Calculated properties

hexagonal BN, Mg_B–V_N center, at the measured lattice, charge +1, spin 1/2, about Cs symmetry, nucleus: B with 3 N at 1.42 to 1.47 Å, 1.42 Å from the atom with the most spin, mean of 2 alike / DFT-HSE06 / ¹¹B quadrupolar coupling constant C_Q 3.64 MHz / quadrupole asymmetry parameter 0.05 / Voronoi spin population of the atom 0.013 electrons / site-projected net spin of s character (PAW sphere) 0.001 electrons / PAW-sphere p spin population of the atom 0.006 electrons
HfSiO4 (#141), B_Si–Si_Hf center, charge 0, spin 1/2, about C1 symmetry, nucleus: B with 3 O at 1.38 to 1.39 Å, part of the defect, 3.07 Å from the atom with the most spin / r2SCAN on HSE06 geometries (remark: a lower, rearranged state exists) / ¹¹B quadrupolar coupling constant C_Q 3.43 MHz / Voronoi spin population of the atom 0.000 electrons
wurtzite GaN (#186), B_Ga–Fe_Ga center, charge -1, spin 2, about C1 symmetry, nucleus: B with 4 N at 1.59 to 1.70 Å, part of the defect, 3.13 Å from the atom with the most spin / r2SCAN on HSE06 geometries / ¹¹B quadrupolar coupling constant C_Q -0.71 MHz / Voronoi spin population of the atom 0.004 electrons
2H-AlN, B_Al–B_Al center, charge -1, spin 1/2, about C1 symmetry, nucleus: B with 3 N at 1.58 to 1.59 Å, part of the defect and with the most spin / DFT-HSE06 (remark: this charge is never the stable one) / ¹¹B quadrupolar coupling constant C_Q 0.20 MHz / quadrupole asymmetry parameter 0.47 / Voronoi spin population of the atom 0.473 electrons / site-projected net spin of s character (PAW sphere) 0.029 electrons / PAW-sphere p spin population of the atom 0.234 electrons